Rb$_{2}$MgZn$_{2}$Se$_{4}$ (space group C2/m) | DFT (PBEsol) (remark: doubtful) | hole effective mass (harmonic mean over directions) 0.547 m_e